At the HISS level, a (100)-oriented surface of ordered AgIn0.5Ga0.5Te2 (I-42m) (t_film = 12.5 Å) shows an electron affinity (EA) of 3.80 eV.
At the OFR2 level, Bi2 Hf1 Sb1 (Cmc21) shows a DOS within ~0.4 eV of E_F of 0.501 states/eV per atom.
According to HSE06, a (010) film of Ti4In (about 8 Å thick ({001} on the underlying tetragonal axes), with Al for the outermost In) (remark: doubtful) has a workfunction of 3.74 eV.
According to r2SCAN, the Pt_Pd defect (site 3 of 3) in ordered SrPd2Ge1.5Si0.5 (P-4m2) (1 out of 16) has a length of lattice vector a of 4.370 Å, a unit cell dimension c of 10.20 Å, an average bond length at the dopant site (5 nearest neighbors) of 2.509 Å and a lattice volume change on a per-atom basis of -0.046 %.
According to HSE06, the Br_Bi (q = 0) defect in Ba1 Bi1 Br1 Ca1 (R-3m) (32-atom supercell, elemental reference states) (remark: doubtful: it includes the strain energy of another functional's geometry) has a formation energy of 1.01 eV.
At the LDA level, the (010) surface of In2Au2Sn (P21/m) (9.4 Å film) shows a calculated band-gap energy of 0.00 eV.
According to HSE06, a (311)-oriented surface of Ca1 Tl3 (Pm-3m) (t_film = 5.7 Å) has a calculated band-gap energy of 0.00 eV. Measurements on bulk Ca1 Tl3 (Pm-3m) find a band gap of 0 eV (a metal, no gap).
According to r2SCAN, the V_In (q = 0) defect (site 1 of 2) in Au1 In3 Pd12 (P4/mmm) (32-atom supercell) has an avg. 1NN radial relaxation around the defect (+ outward, − inward) of -0.041 Å and a largest host-atom relaxation distance of 0.076 Å.
At the HSE06 level, Fe5 Ga1 Ti4 (P4/mmm) shows a calculated band-gap energy of 0.00 eV.
According to r²SCAN-L, a (11-20)-oriented surface of Na2 P2 Th1 (P-3m1) (t_film = 10.9 Å) has an electron affinity (EA) of 2.49 eV.
According to PBEsol, a neutral H interstitial in TiMnPd14 (P4/mmm) (32-atom cell, from the pure elements) has a formation energy of -0.19 eV.
At the HSE06 level, a (110)-oriented surface of Fe1 Pd2 Zn1 (P4/mmm) (t_film = 3.9 Å) shows a calculated band-gap energy of 0.00 eV.
According to r2SCAN, the Co_Cu defect (site 6 of 6) in Cu11 Sb3 (Pm) (1 out of 22) has a length of lattice vector a of 4.816 Å, a b-axis lattice constant of 4.250 Å, a unit cell dimension c of 9.864 Å, an average bond length at the dopant site (12 nearest neighbors) of 2.671 Å and a lattice volume change on a per-atom basis of -0.062 %.
According to HISS, the Ca_Sn (q = 0) defect (13-fold site) in Au3 Ca2 Sn2 (C2/m) (42-atom supercell) has a DOS within ~0.4 eV of E_F of 0.228 states/eV per atom.
At the r2SCAN level, the Sn_Si defect in Be1 Hf1 Si1 (P63/mmc) (1 out of 24) shows a substitutional energy of 2.01 eV.
At the r2SCAN level, As substituting for Sb in YGa2Sb (P4/mmm) (1 in 8) shows a substitutional energy of -0.17 eV.
According to HISS, ZrO2 (Pbcn) has a harmonic mean of the directional hole effective masses of 1.993 m_0, a polycrystalline shear modulus in the Voigt-Reuss-Hill approximation of 76.69 GPa, a Hill-averaged Young's modulus of 200.1 GPa, a Poisson's ratio (Voigt–Reuss–Hill average) of 0.305, a polycrystalline P-wave velocity of 7.013 km s⁻¹ and a polycrystalline transverse sound velocity of 3.717 km s⁻¹. In the lab, ZrO2 (baddeleyite, P21/c) shows a shear modulus of 97 GPa. In the lab, ZrO2 (phase not stated) shows a Young's modulus of 210 GPa (approximate), a Poisson's ratio of 0.31 (298 K), a longitudinal speed of sound of 7.02 km/s (ceramic, sample density 5.70 g/cm3) and a transverse speed of sound of 3660 m/s (ceramic, sample density 5.70 g/cm3).
At the vdW-DF3-opt2 level, the (100) surface of ZnTa2O6 (P42/mnm) (9.5 Å film) shows an electron affinity (EA) of 4.56 eV.
At the LDA level, a (11-20)-oriented surface of Ag2 Cu7 (R-3) (t_film = 6.8 Å) (remark: doubtful: it includes the strain energy of another functional's geometry) shows a surface energy per unit area of 1.67 J m-2.
At the HSE06 level, CdHgSSe (P3m1) shows a calculated width of the largest electronic gap close to E_F of 0.492 eV and a calculated gap between the highest occupied and lowest unoccupied levels of 0.492 eV.
At the AM05 level, the B_C defect (next to 4 Si) in C3 Si2 W1 (P3m1) (1 out of 12) shows a DOS within ~0.4 eV of E_F of 0.297 states/eV per atom.
At the HSE06 level, a (100)-oriented surface of ordered Mg0.4Cd0.6Se0.4Te0.6 (I-4m2) (t_film = 8.9 Å) shows an electron affinity (EA) of 3.72 eV.
According to MACE-MPA-0 (machine-learned potential), Al2 Nb1 Rh1 Ru2 (P4mm) has a bulk elastic modulus of 211 GPa.
According to LDA, the V_Sc (q = 0) defect (next to 2 P, 1 S and 3 Sb) in P1 S1 Sb2 Sc4 (P2/m) (32-atom supercell, elemental reference states) (remark: doubtful: it includes the strain energy of another functional's geometry) has a formation energy of 3.73 eV.